Simulation summary

formula  symmetry  system  measured  method  remark  result
Br₅Na₃Rb₂  C2/m  -  -  PBEsol  without LO-TO splitting  top zone-centre optical mode 189 cm^-1
Al₂Au₆Cu  C2/m  +3.6% biaxial strain in the (001) plane  -  HSE06  -  DOS within ~0.2 eV of EF 0.246 states/eV per atom
CaMg5As4  P-3m1  -  -  PBEsol  -  effective mass of electrons 0.35 m_0
Lu2C2N4O  C2/c  -  -  HSE06  -  V/N 11 Å3/atom
AsIn₃PSb  Pm  -  -  PBEsol  -  θD from elastic constants 232.7 K
NaNbO₆SrTi  F4̄3m  -  -  r2SCAN  -  effective mass of electrons 0.51 m_0
NbS₆Sn₂  C2/m  -  -  r2SCAN+D3(BJ)  -  a-axis lattice constant 13.27 Å; cell length b 3.552 Å; c 8.706 Å; crystal density 4.347 g/cm3; average nearest-neighbor distance ⟨dNN⟩ 2.507 Å; interaxial angle β in the conventional cell 103.3 °
B₄Mn₃  Immm  +2% biaxial strain in the (010) plane  unstrained B4Mn3 (orthorhombic, Immm): ordered moment 0.44 μB (for Mn, 4.2 K, Mn II site)  rMS-RPBEl  -  DOS within ~0.2 eV of EF 0.390 states/eV per atom; spin polarization around the Fermi energy -2.63 %; maximum spin magnetic moment on a single atom 2.209 Bohr magnetons
Mn4Pt2LiCu  C222  -  -  BEEF-vdW  -  DOS within ~0.2 eV of EF 0.518 states/eV per atom; spin polarization around the Fermi energy 3.08 %; maximum spin magnetic moment on a single atom 3.585 Bohr magnetons
ZrTaV2O6  R3  -  -  MACE-MPA-0 (machine-learned potential)  -  lowest optical phonon frequency at Γ (imaginary shown as negative) 130.0 cm^-1
AuFe  R3̄m  -  -  GAM  -  magnetic moment per atom 1.5 μ_B/atom
AuLa₃N₃  P4/mmm  +1.5% uniaxial strain along [100]  -  r2SCAN  -  c 9.084 Å; crystal density 8.364 g/cm3; average nearest-neighbor distance ⟨dNN⟩ 2.336 Å; shortest N–X distance (X in the first shell) 2.090 Å; longest N bond length in the first coordination shell 2.677 Å; average transverse strain -0.387 %
As₃HfLaZn  P2₁/m  -  -  PET-MAD-S 1.6 (machine-learned potential)  without LO-TO splitting  top zone-centre optical mode 225 cm^-1
anti-CdI2-type OTi₂  -  -  -  CHGNet 0.3.0 (machine-learned potential)  -  V/N 12 Å3/atom
Mg5ZrTa3  C2  -  -  r2SCAN  -  a-axis lattice constant 10.81 Å; cell length b 10.20 Å; c 3.556 Å; crystal density 6.774 g/cm3; average nearest-neighbor distance ⟨dNN⟩ 2.861 Å
Co3Fe3Cu2  Cmmm  -  -  HSE06  doubtful: the cell isn't fully relaxed  V/N 12 Å3/atom